First-principles data

According to PW91, TaNbCN in P-6 (biaxially strained by +1.5% in the (11-20) plane) has a DOS near EF (about ±0.4 eV) of 0.362 states/eV per atom, a strain-induced change in total energy of 8.226 meV atom⁻¹ and an average in-plane stress (σxx + σyy)/2 (tensile > 0) of 7.225 GPa.